First-principles data

B19′ TiNi, -1% uniaxial strain along [100]; PET-OMAD-S (machine-learned potential); energy relative to the unstrained cell 0.496 meV/atom; uniaxial stress, positive in tension -1.179 GPa
PtNiCu$_2$ (P4/mmm); DFT (r2SCAN) (remark: doubtful; without LO-TO splitting); top optical phonon 247 cm⁻¹